## orthorhombic InBr (indium(I) bromide) (No. 63)
r²SCAN+rVV10 results
ΔE_f: -0.74 eV atom⁻¹
measured: formation enthalpy -41.9 kcal/mol (298 K)

## triclinic TiNi2Li2O5 (No. 2)
r²SCAN+U results
computed direct gap E_g^dir: 3.04 eV

## NiSiSe (Pca21)
DFT-PBEsol results
volume per atom: 14.9 Å³/atom

## trigonal AlCdBr4 (No. 147)
r²SCAN+rVV10 results
ΔE_f: -1.10 eV atom⁻¹

## trigonal Al2Pd2Mg (No. 164)
DFT-r2SCAN results
magnetic moment per atom: 0.00 Bohr magnetons per atom

## monoclinic TlGeI2Br (No. 8)
HSE06 with spin-orbit coupling results
Rashba spin-orbit coupling parameter at the top of the valence band in HSE06: 0.27 eV Å
HSE06 overall share of conduction-band-edge spins along a single axis: 82 %
difference between the minimum direct gap and the fundamental gap (HSE06+SOC): 0.02 eV
overall weight of one spin axis in the VB-edge spin texture with the HSE06 hybrid functional: 78 %
valence-band-edge valley splitting calculated with HSE06: 0.000 meV

## orthorhombic Mg2GeO4 (magnesium orthogermanate) (No. 62), temperature: 300, bands: hse06, carriers: electrons, doping: 19
AMSET (r²SCAN's bands fitted to HSE06's, with spin-orbit coupling) results
AMSET-calculated electron mobility μ_e at 300 K: 148 cm² V⁻¹ s⁻¹
electron drift mobility along the second-best axis at T = 300 K from AMSET: 144 cm² V⁻¹ s⁻¹
polar optical phonon (POP) fraction of intrinsic electron scattering at 300 K: 98 %
inverse electron lifetime due to polar phonons in the impurity-free crystal at 300 K: 29.2 per ps
electron drift mobility μ computed using AMSET at a carrier density of 10¹⁹ cm⁻³ and 300 K: 81 cm² V⁻¹ s⁻¹
AMSET n-type conductivity at 300 K for n = 10¹⁹ cm⁻³: 130 S/cm

## rhombohedral BiYBa2O6 (No. 148), temperature: 300
Boltzmann equation in PET-MAD, on a structure that the potential relaxed and DFT didn't results
average lattice thermal conductivity at 300 K from the Boltzmann transport equation with a machine-learned potential: 2.12 W m⁻¹ K⁻¹
κ_ph at 300 K along the most thermally conductive direction, from the BTE using a machine learning potential (MLP): 2.45 W m⁻¹ K⁻¹
lowest directional lattice thermal conductivity at 300 K from the Boltzmann transport equation with a machine-learning interatomic potential: 1.95 W m⁻¹ K⁻¹
ratio of maximum to minimum directional lattice thermal conductivity at 300 K from the Boltzmann transport equation with a machine learning interatomic potential: 1.25
orientation-averaged phonon thermal conductivity at 300 K excluding phonon-isotope scattering (BTE with MLIP force constants): 2.12 W m⁻¹ K⁻¹
average fractional linewidth Γ/ω at T = 300 K from the phonon BTE with an ML potential: 3.3 %